{"compound": "wurtzite Al₀.₇₅Sc₀.₂₅N with 50% Ga on the cation sublattice", "system": "cell relaxed to zero stress, single Ga₂₄Sc₁₂Al₁₂N₄₈ SQS, all units switched together via the layered hexagonal phase", "method": "r2SCAN+rVV10", "volume per cation site at the transition state [Å³]": 22.43, "c/a ratio at the transition state": 1.309, "calculated bandgap (at the transition state) [eV]": 2.4}
{"compound": "polar orthorhombic (Pca21) ZrO2 with Mn on 6.25% of the cation sites and compensating vacancies on 3.12% of the O sites", "system": "stress-free, one quasi-random Zr30Mn2O62 cell, lowest unconstrained path found for polarization reversal in 32 formula units", "method": "r2SCAN+rVV10", "volume per cation site at the transition state [Å³]": 33.91, "calculated bandgap (at the transition state) [eV]": 2.2}
{"compound": "Ce-alloyed polar Pca2₁ HfO₂ with Ce on 6.25% of cation sites", "system": "(001) film, 0% biaxial strain, Hf₃₀Ce₂O₆₄ SQS cell, homogeneous polarization switching via the tetragonal phase", "method": "r2SCAN+rVV10", "volume per cation site at the transition state [Å³]": 33.66, "calculated bandgap (at the transition state) [eV]": 2.7}
{"compound": "wurtzite AlN with B on 8.33% of the cation sites", "system": "stress-free, one quasi-random Al44B4N48 cell, lowest unconstrained path found for polarization reversal in 48 formula units", "method": "r2SCAN+rVV10", "volume per cation site at the transition state [Å³]": 20.32, "c/a ratio at the transition state": 1.621, "calculated bandgap (at the transition state) [eV]": 4.5}
{"compound": "wurtzite AlN with 25% Sc on the cation sublattice", "system": "(0001) layer, -3% biaxial strain, one quasi-random Al₃₆Sc₁₂N₄₈ structure, lowest polarization-inversion path found with no constraint on the path, 48 formula units", "method": "r2SCAN+rVV10", "volume per cation site at the transition state [Å³]": 22.29, "c/a ratio at the transition state": 1.689, "calculated bandgap (at the transition state) [eV]": 4.0}
{"compound": "wurtzite GaN with B on 16.7% of the cation sites", "system": "(0001) film at +2% biaxial strain, one quasi-random Ga40B8N48 cell", "method": "r2SCAN+rVV10", "volume per cation [Å³]": 21.11, "c/a axial ratio": 1.588, "ū (cell-averaged internal parameter)": 0.3782, "mean of the two in-plane normal stresses (positive in tension) [GPa]": 6.6}
{"compound": "monoclinic (P21/c) ZrO2 with Ba on 6.25% of the cation sites and compensating vacancies on 3.12% of the O sites", "system": "clamped to the polar phase's (111) plane at +2% biaxial strain, in its own lowest orientation, one quasi-random Zr30Ba2O62 cell", "method": "r2SCAN+rVV10", "volume per cation [Å³]": 34.62, "mean of the two in-plane normal stresses (positive in tension) [GPa]": -1.4}
{"compound": "ZrO₂ in the polar orthorhombic (Pca2₁) phase with anion-site N (3.12%) and compensating vacancies on 1.56% of the O sites", "system": "Zr₃₂O₆₁N₂ cell, film with (001) orientation at 0% equibiaxial strain", "method": "r2SCAN+rVV10", "volume per cation [Å³]": 34.02, "mean polar off-site displacement of the anion sublattice from fluorite [angstrom]": 0.273, "mean of the two in-plane normal stresses (positive in tension) [GPa]": 0.0}
{"compound": "wurtzite AlN with 37.5% Sc on the cation sublattice", "system": "cell relaxed to zero stress, single Al₃₀Sc₁₈N₄₈ SQS, all units switched together via the layered hexagonal phase", "method": "r2SCAN+rVV10", "volume per cation site at the transition state [Å³]": 22.32, "c/a ratio at the transition state": 1.293, "calculated bandgap (at the transition state) [eV]": 2.0}
{"compound": "silicon-doped tetragonal-phase HfO₂ (P42/nmc), doping level 6.25% of cation sites", "system": "polar-phase (111) in-plane lattice, ε∥ = -2%, this phase in its lowest-energy epitaxial orientation, single quasirandom Hf₃₀Si₂O₆₄ supercell", "method": "r2SCAN+rVV10", "remark": "the tetragonal cell is distorted, and is tetragonal only on average", "volume per cation [Å³]": 33.13, "mean of the two in-plane normal stresses (positive in tension) [GPa]": 0.3}
{"compound": "wurtzite GaN with Gd on 16.7% of the cation sites", "system": "(0001) film at -3% biaxial strain, one quasi-random Ga40Gd8N48 cell, lowest unconstrained path found for polarization reversal in 48 formula units", "method": "r2SCAN+rVV10", "remark": "4f levels left out", "volume per cation site at the transition state [Å³]": 24.27, "c/a ratio at the transition state": 1.724, "calculated bandgap (at the transition state) [eV]": 2.0}
{"compound": "zb-AlN:Ge with Ge on 12.5% of cation sites and compensating cation vacancies on 4.17%", "system": "stress-free, Al₄₀Ge₆N₄₈ SQS supercell, one configuration", "method": "r2SCAN+rVV10", "volume per cation [Å³]": 20.95}
{"compound": "tetragonal (P42/nmc) ZrO2 with Ge on 6.25% of the cation sites", "system": "clamped to the polar phase's (111) plane at +1% biaxial strain, in its own lowest orientation, one quasi-random Zr30Ge2O64 cell", "method": "r2SCAN+rVV10", "volume per cation [Å³]": 33.83, "mean of the two in-plane normal stresses (positive in tension) [GPa]": 2.0}
{"compound": "wurtzite GaN with 8.33% In on the cation sublattice", "system": "(0001) thin film under -1% biaxial strain, one quasirandom Ga₄₄In₄N₄₈ supercell", "method": "r2SCAN+rVV10", "volume per cation [Å³]": 22.89, "c/a axial ratio": 1.652, "ū (cell-averaged internal parameter)": 0.3743, "mean of the two in-plane normal stresses (positive in tension) [GPa]": -4.5}
{"compound": "wurtzite polymorph of ZnO", "system": "(0001) epitaxial film, biaxial strain of 0%, spatially uniform P reversal passing through hexagonal BN-like layers", "method": "r2SCAN+rVV10", "volume per cation site at the transition state [Å³]": 21.74, "c/a ratio at the transition state": 1.496, "calculated bandgap (at the transition state) [eV]": 1.4}
{"compound": "dysprosium-doped GaN, hexagonal BN-like polymorph with planarity enforced, 16.7% cation-site doping", "system": "stress-free, Ga₄₀Dy₈N₄₈ SQS supercell, one configuration", "method": "r2SCAN+rVV10", "volume per cation [Å³]": 24.08, "c/a axial ratio": 1.391}
{"compound": "wurtzite GaN with 16.7% Y on the cation sublattice", "system": "(0001) film, -1% biaxial strain, Ga₄₀Y₈N₄₈ SQS cell, homogeneous polarization switching via the h-BN-like structure", "method": "r2SCAN+rVV10", "volume per cation site at the transition state [Å³]": 24.26, "c/a ratio at the transition state": 1.630, "calculated bandgap (at the transition state) [eV]": 2.2}
{"compound": "ZrO₂ in the tetragonal P42/nmc phase", "system": "in-plane lattice fixed to the polar phase's (111) plane at -1% biaxial strain, most stable orientation of this phase", "method": "r2SCAN+rVV10", "volume per cation [Å³]": 33.41, "mean of the two in-plane normal stresses (positive in tension) [GPa]": -1.8}
{"compound": "antipolar orthorhombic (Pbca) Hf0.75Zr0.25O2 with uncompensated vacancies on 3.12% of the O sites", "system": "stress-free, one quasi-random Hf24Zr8O62 cell", "method": "r2SCAN+rVV10", "volume per cation [Å³]": 32.94}
{"compound": "antipolar Pbca phase of ZrO₂ with 3.12% cation-site Ga and 1.56% anion-site F substitution", "system": "stress-free, Zr₃₁GaO₆₃F SQS supercell, one configuration", "method": "r2SCAN+rVV10", "volume per cation [Å³]": 33.55}
{"compound": "Sc-doped wurtzite GaN (41.7% of cations replaced), dopants in full columns along [0001]", "system": "unstressed, Ga₂₈Sc₂₀N₄₈ simulation cell, collective (uniform) polarization switching through a layered hexagonal intermediate structure", "method": "r2SCAN+rVV10", "volume per cation site at the transition state [Å³]": 23.77, "c/a ratio at the transition state": 1.297, "calculated bandgap (at the transition state) [eV]": 1.9}
{"compound": "wurtzite Al₀.₆₇Sc₀.₃₃N with 8.33% B on the cation sublattice", "system": "stress-free, Al₂₈Sc₁₆B₄N₄₈ SQS supercell, one configuration", "method": "r2SCAN+rVV10", "volume per cation [Å³]": 22.43, "c/a axial ratio": 1.516, "ū (cell-averaged internal parameter)": 0.4027}
{"compound": "antipolar orthorhombic HfO₂ (Pbca) with 6.25 cat.% Y, 6.25 cat.% Sc and charge-compensating oxygen vacancies (3.12% of O sites)", "system": "stress-free, Hf₂₈Y₂Sc₂O₆₂ SQS supercell, one configuration", "method": "r2SCAN+rVV10", "volume per cation [Å³]": 33.38}
{"compound": "tetragonal (P42/nmc) HfO2 with Mg on 3.12% of the cation sites and compensating vacancies on 1.56% of the O sites", "system": "clamped to the polar phase's (111) plane at +2% biaxial strain, in its own lowest orientation, one quasi-random Hf31MgO63 cell", "method": "r2SCAN+rVV10", "remark": "the tetragonal cell is distorted, and is tetragonal only on average", "volume per cation [Å³]": 33.61, "mean of the two in-plane normal stresses (positive in tension) [GPa]": 2.2}
{"compound": "layered hexagonal (held flat) GaN with B on 8.33% of the cation sites", "system": "clamped to the wurtzite phase's (0001) plane at +3% biaxial strain, one quasi-random Ga44B4N48 cell", "method": "r2SCAN+rVV10", "volume per cation [Å³]": 22.01, "c/a axial ratio": 1.524, "mean of the two in-plane normal stresses (positive in tension) [GPa]": 1.3}
{"compound": "vacancy-compensated ZrO₂:La (space group Pca21, 6.25 at.% La on a cation basis, 1.56% of O sites empty, dopants filling neighboring cation planes ⊥ c in turn)", "system": "unstressed, Zr₃₀La₂O₆₃ simulation cell, polarization switching of 32 f.u. along the lowest unconstrained path identified", "method": "r2SCAN+rVV10", "volume per cation site at the transition state [Å³]": 34.67, "calculated bandgap (at the transition state) [eV]": 4.1}
{"compound": "wurtzite ZnO with 33.3% Mg on the cation sublattice", "system": "stress-free, Zn₃₂Mg₁₆O₄₈ SQS supercell, one configuration", "method": "r2SCAN+rVV10", "volume per cation [Å³]": 23.43, "c/a axial ratio": 1.592, "ū (cell-averaged internal parameter)": 0.3832}
{"compound": "wurtzite AlN with Ca on 16.7% of the cation sites and Zr on 16.7% of the cation sites", "system": "stress-free, one quasi-random Al32Ca8Zr8N48 cell", "method": "r2SCAN+rVV10", "volume per cation [Å³]": 24.35, "c/a axial ratio": 1.557, "ū (cell-averaged internal parameter)": 0.3902}
{"compound": "wurtzite AlN alloyed with Ca and Ti at 12.5% and 12.5% of the cation sites, respectively", "system": "stress-free, Al₃₆Ca₆Ti₆N₄₈ SQS supercell, one configuration", "method": "r2SCAN+rVV10", "volume per cation [Å³]": 22.67, "c/a axial ratio": 1.568, "ū (cell-averaged internal parameter)": 0.3874}
{"compound": "polar orthorhombic Hf₀.₅Zr₀.₅O₂ (space group Pca2_1) with 6.25% of the cations replaced by Sc and 3.12% of the anions replaced by F", "system": "zero external stress, single Hf₁₅Zr₁₅Sc₂O₆₂F₂ SQS cell, concerted ferroelectric switching by O migration across the cation layers via Pbcm", "method": "r2SCAN+rVV10", "volume per cation site at the transition state [Å³]": 32.75, "calculated bandgap (at the transition state) [eV]": 4.7}
{"compound": "HfO₂ with the monoclinic P21/c structure, Sc acceptors on 12.5% of the cation sublattice, O-site vacancies (3.12%) providing charge compensation", "system": "polar-phase (111) in-plane lattice, ε∥ = +2%, this phase in its lowest-energy epitaxial orientation, single quasirandom Hf₂₈Sc₄O₆₂ supercell", "method": "r2SCAN+rVV10", "volume per cation [Å³]": 33.27, "mean of the two in-plane normal stresses (positive in tension) [GPa]": -2.2}
{"compound": "calcium-doped Hf₀.₅Zr₀.₅O₂ in the polar Pca2_1 phase, Ca on 3.12% of cation sites with compensating V_O on 1.56% of O sites", "system": "polar-phase (111) in-plane lattice, ε∥ = +3%, this phase in its lowest-energy epitaxial orientation, single quasirandom Zr₁₆Hf₁₅CaO₆₃ supercell", "method": "r2SCAN+rVV10", "volume per cation [Å³]": 34.75, "mean of the two in-plane normal stresses (positive in tension) [GPa]": 8.5}